the hydrolysis of the Ge-Ge bond in GeH(GeH3)2-GeH3 (a cluster model of germanium) in aqueous solution (3 additional explicit water molecules, pure water, direct pathway without an adduct) was studied in r2SCAN-D4/SMD//B3LYP-D4 (remark: this method missed its lab check; no saddle was found, so a constrained structure stands in for it), where its ΔG(TS1) vs. separated reactants (Ge-O forms, Ge-Ge breaks, H transfer, 25 °C) equals 175.7 kJ mol⁻¹.
the splitting of the SiHF-Si bond by F⁻ at a (100)-type edge atom of a water-solvated ten-atom silicon cage with dangling bonds saturated by hydrogen (3 extra explicit H2O, [etchant] = 1 M, associative pathway) was studied in r2SCAN-D4/SMD//B3LYP-D4 (remark: this method missed its lab check; no saddle was found, so a constrained structure stands in for it; in ωB97M-V/SMD it lies below a neighboring minimum, so is no barrier from that side), where its activation free energy from the separated reactants to the first transition state (Si–F bond formation) at 25 °C equals 32.0 kJ mol⁻¹.
Within r2SCAN-D4/SMD//B3LYP-D4, Si–Ge bond cleavage in SiH2(GeH3)-GeH3 (a cluster model of SiGe) by aqueous F⁻ in the presence of NH4⁺ (3 extra explicit H2O, [preassociated etchant] = 1 M, direct route, no adduct) (remark: this method missed its lab check; no saddle was found, so a constrained structure stands in for it) is found to have a G_rel of the first TS (Si-F forming, Si-Ge breaking) at 25 °C, referenced to the free reactants of 102.7 kJ mol⁻¹ and a ΔG_TS2 relative to the free reactants (Si-O bond forming, T = 25 °C) of 84.0 kJ mol⁻¹.
the cleavage of the B–O bond in the borosilicate glass model cluster BF2-OSi(OH)3 by aqueous HF (3 extra explicit H2O, [etchant] = 1 M, associative pathway) was studied in PBE0-D3(BJ)/SMD//B3LYP-D4 (remark: this method missed its lab check; in ωB97M-V/SMD it lies below a neighboring minimum, so is no barrier from that side), where its Gibbs energy of activation for TS1 measured from the separated reactants (B-F formation and H transfer, 25 °C) equals 12.0 kJ mol⁻¹.
Within ωB97M-V/SMD//B3LYP-D4, Si-H cleavage by OH⁻(aq) in Si(SiH3)F2-H (cluster model for Si) (3 extra explicit H2O, [etchant] = 1 M, associative pathway) (remark: this method missed its lab check; no saddle was found, so a constrained structure stands in for it; in ωB97M-V/SMD it lies below a neighboring minimum, so is no barrier from that side) is found to have a Gibbs energy of activation for TS1 measured from the separated reactants (Si-O formation and H transfer, 25 °C) of 33.5 kJ mol⁻¹.
Within ωB97M-V/SMD//B3LYP-D4, the aqueous-phase reaction in which peroxyacetic acid oxidizes the Ge-Ge bond of the germanium model cluster GeH2F-GeH3 (stepwise oxidation mechanism, 3 additional explicit waters, etchant concentration 1 mol/L) (remark: this method missed its lab check; in ωB97M-V/SMD it lies below a neighboring minimum, so is no barrier from that side) is found to have a ΔG(separated reactants → TS1) for Ge-O formation with 2 H transfers at 25 °C of 57.0 kJ mol⁻¹.
the reaction in which aqueous F⁻ cleaves the Si-Br bond of SiH3-Br (3 extra explicit H2O, [etchant] = 1 M, associative pathway) was studied in PBE0-D3(BJ)/SMD//B3LYP-D4 (remark: this method missed its lab check; no saddle was found, so a constrained structure stands in for it; in ωB97M-V/SMD it lies below a neighboring minimum, so is no barrier from that side), where its activation free energy from the separated reactants to the first transition state (Si–F bond formation) at 25 °C equals 29.0 kJ mol⁻¹.
Within r2SCAN-D4/SMD//B3LYP-D4, the aqueous cleavage of the Si-H bond of Si(GeH3)2(OH)-H (a cluster model of SiGe) by water (3 further explicit waters, in pure water, associative path) (remark: this method missed its lab check; in ωB97M-V/SMD it lies below a neighboring minimum, so is no barrier from that side) is found to have a ΔG(separated reactants → TS1) for Si-O formation with 2 H transfers at 25 °C of 68.0 kJ mol⁻¹.
aqueous silicon–hydrogen bond oxidation in the SiH(SiH3)2–H cluster model of Si with HO2⁻ as the oxidant (1 further explicit water, etchant at 1 mol/L, multistep oxidation) was studied in r2SCAN-D4/SMD//B3LYP-D4 (remark: this method missed its lab check; in ωB97M-V/SMD it lies below a neighboring minimum, so is no barrier from that side; with so few waters the separated reactants lie too high, so the etchant seems too reactive), where its activation free energy from the separated reactants to the first transition state (Si–O bond formation) at 25 °C equals 21.7 kJ mol⁻¹.
Within ωB97M-V/SMD//B3LYP-D4, Ge–H bond cleavage by F⁻ in the germanium cluster model GeH(GeH3)F–H in aqueous solution (3 extra explicit H2O, [etchant] = 1 M, associative pathway) (remark: this method missed its lab check; no saddle was found, so a constrained structure stands in for it; in ωB97M-V/SMD it lies below a neighboring minimum, so is no barrier from that side) is found to have an activation free energy from the separated reactants to the first transition state (Ge–F bond formation) at 25 °C of 34.1 kJ mol⁻¹.
the aqueous oxidation of the Si-H bond of Si(OSiH3)3-H (a cluster model of silicon's native oxide) by HOCl (stepwise oxidation mechanism, 3 additional explicit waters, etchant concentration 1 mol/L) was studied in ωB97M-V/C-PCM//B3LYP-D4 (remark: this method missed its lab check; in ωB97M-V/SMD it lies below a neighboring minimum, so is no barrier from that side), where its Gibbs energy of activation for TS1 measured from the separated reactants (Si-O formation and H transfer, 25 °C) equals 72.1 kJ mol⁻¹.
the splitting of the Si–Si linkage in SiH2(SiH3)-SiH3 (a molecular model of silicon) by the combined action of HF and ethanoic acid in water (3 extra explicit H2O, [preassociated etchant] = 1 M, associative mechanism) was studied in ωB97M-V/C-PCM//B3LYP-D4 (remark: this method missed its lab check; in ωB97M-V/SMD it lies below a neighboring minimum, so is no barrier from that side), where its ΔG(separated reactants → TS1) for Si-F formation with 3 H transfers at 25 °C equals 97.5 kJ mol⁻¹.
the aqueous oxidation of the Si-Si bond of Si(SiH3)(OH)2-SiH3 (a cluster model of silicon) by H2O2 (3 further explicit waters, etchant at 1 mol/L, multistep oxidation) was studied in ωB97M-V/C-PCM//B3LYP-D4 (remark: this method missed its lab check; in ωB97M-V/SMD it lies below a neighboring minimum, so is no barrier from that side), where its Gibbs energy of activation for TS1 measured from the separated reactants (Si-O formation and H transfer, 25 °C) equals 70.9 kJ mol⁻¹.
the aqueous cleavage of the Ge-Ge bond of GeH3-GeH3 (a cluster model of germanium) by F⁻ (3 further explicit waters, etchant at 1 mol/L, direct path with no adduct) was studied in r2SCAN-D4/SMD//B3LYP-D4 (remark: this method missed its lab check; no saddle was found, so a constrained structure stands in for it), where its free energy ΔG at 25 °C of the first activated complex, in which Ge-F forms as Ge-Ge breaks, taking the separated reactants as zero equals 138.1 kJ mol⁻¹ and its ΔG_TS2 relative to the free reactants (Ge-O bond forming, T = 25 °C) equals 139.0 kJ mol⁻¹.
the aqueous cleavage of the As-O bond of As(OH)2-OAs(OH)2 (a cluster model of the native oxide of a III-V compound of As) by water (3 additional explicit water molecules, pure water, associative mechanism) was studied in ωB97M-V/SMD//B3LYP-D4 (remark: this method missed its lab check; in ωB97M-V/SMD it lies below a neighboring minimum, so is no barrier from that side), where its activation free energy from the separated reactants to the first transition state (As–O bond formation) at 25 °C equals 81.1 kJ mol⁻¹.
Within LC-ωPBE-D3(BJ)/SMD//B3LYP-D4, the breaking of the Si-O bond in a cluster model of SiO2, Si(OSiH3)(OH)F-OSiH3, on reaction with H3PO4 in the aqueous phase (3 extra explicit H2O, [etchant] = 1 M, associative pathway) (remark: this method missed its lab check; in ωB97M-V/SMD it lies below a neighboring minimum, so is no barrier from that side) is found to have an activation free energy from the separated reactants to the first transition state (Si–O bond formation) at 25 °C of 31.8 kJ mol⁻¹.
the aqueous cleavage of the Si-F bond of SiH2(SiH3)-F (a cluster model of silicon after a halogen's etch) by water (3 further explicit waters, in pure water, associative path) was studied in ωB97M-V/C-PCM//B3LYP-D4 (remark: this method missed its lab check; no saddle was found, so a constrained structure stands in for it), where its activation free energy from the separated reactants to the first transition state (Si–O bond formation) at 25 °C equals 28.1 kJ mol⁻¹.
Within ωB97M-V/C-PCM//B3LYP-D4, the H3PO4-assisted attack of water on Si(OH)3-OTi(OH)3 (a cluster representing titanium silicate) that breaks the Si–O bond in aqueous solution (3 extra explicit H2O, [etchant] = 1 M, associative pathway) (remark: this method missed its lab check; in ωB97M-V/SMD it lies below a neighboring minimum, so is no barrier from that side; includes the metal's uptake of water; the metal may hold too few waters; forms with a further bridge, which can be much lower, were left out) is found to have an activation free energy from the separated reactants to the first transition state (Si–O bond formation) at 25 °C of 61.0 kJ mol⁻¹.
Within ωB97M-V/C-PCM//B3LYP-D4, the acidic hydrolysis of SiF3-OSi(NH2)3 (a SiON cluster model) at the Si-O bond by H3O⁺ in aqueous solution (3 extra explicit H2O, [etchant] = 1 M, associative pathway) (remark: this method missed its lab check; no saddle was found, so a constrained structure stands in for it) is found to have an activation free energy from the separated reactants to the first transition state (Si–O bond formation) at 25 °C of 0.8 kJ mol⁻¹.
Within ωB97M-V/C-PCM//B3LYP-D4, Si–Ge bond cleavage in Si(GeH3)F2-GeH3 (a cluster model of SiGe) by HF2⁻ in aqueous solution (3 extra explicit H2O, [etchant] = 1 M, associative pathway) (remark: this method missed its lab check; in ωB97M-V/SMD it lies below a neighboring minimum, so is no barrier from that side) is found to have an activation free energy from the separated reactants to the first transition state (Si–F bond formation) at 25 °C of 18.1 kJ mol⁻¹.
Within PBE0-D3(BJ)/SMD//B3LYP-D4, the breaking of the Si-O bond in a cluster model of SiO2, Si(OSiH3)3-OSiH3, on reaction with H3PO4 in the aqueous phase (3 extra explicit H2O, [etchant] = 1 M, associative pathway) (remark: this method missed its lab check; in ωB97M-V/SMD it lies below a neighboring minimum, so is no barrier from that side) is found to have an activation free energy from the separated reactants to the first transition state (Si–O bond formation) at 25 °C of 64.8 kJ mol⁻¹ and a Gibbs free energy change from the isolated reactants to transition state 3 (silicon–oxygen bond scission) at 25 °C of 77.6 kJ mol⁻¹.
Within r2SCAN-D4/SMD//B3LYP-D4, the aqueous cleavage of the Sn-O bond of Sn(CH3)(OH)2-OSn(OH)2CH3 (a cluster model of a tin-oxo resist) by HF2⁻ (pathway with the entering group first bound to the metal, at 1 M etchant with 3 more explicit waters) (remark: this method missed its lab check; in ωB97M-V/SMD it lies below a neighboring minimum, so is no barrier from that side; includes the metal's uptake of water; the metal may hold too few waters; forms with a further bridge, which can be much lower, were left out) is found to have a Gibbs energy of activation for TS1 measured from the separated reactants (Sn-F formation and H transfer, 25 °C) of 0.7 kJ mol⁻¹.
Within r2SCAN-D4/SMD//B3LYP-D4, the aqueous cleavage of the Si-O bond of Si(C3H7)(OH)2-OSiH3 (a cluster model of a low-k film or a silane's monolayer) by acid hydrolysis with H3O⁺ (3 extra explicit H2O, [etchant] = 1 M, associative pathway) (remark: this method missed its lab check; in ωB97M-V/SMD it lies below a neighboring minimum, so is no barrier from that side; probably too high, as the hydronium must stay beside the bond) is found to have a ΔG(separated reactants → TS1) for Si-O formation with 2 H transfers at 25 °C of 86.4 kJ mol⁻¹.
Within LC-ωPBE-D3(BJ)/SMD//B3LYP-D4, the aqueous cleavage of the Si-O bond of SiF3-OSiH3 (a cluster model of SiO2) by HF2⁻ (3 further explicit waters, etchant at 1 mol/L, associative path) (remark: this method missed its lab check; in ωB97M-V/SMD it lies below a neighboring minimum, so is no barrier from that side) is found to have a Gibbs energy of activation for TS1 measured from the separated reactants (Si-F formation and H transfer, 25 °C) of 24.8 kJ mol⁻¹ and a ΔG(TS3, H transfer) vs. separated reactants at 25 °C of -33.4 kJ mol⁻¹.